Calculated properties

Within ωB97M-V/SMD//B3LYP-D4, the fourth transition state in the aqueous cleavage of the Ti-O bond of TiF3-OSi(OH)3 (a cluster model of a silicate of Ti) by HF2⁻ (3 further explicit waters, etchant at 1 mol/L, a path on which the metal first binds the new group; at this point: Ti-O breaks) is found to have a Wiberg bond order between the central Ti and the leaving O of 0.04, a charge of the central Ti in Knizia's intrinsic atomic orbital scheme of 1.70 e and an intrinsic atomic orbital (IAO) charge of the departing oxygen of -0.90 e.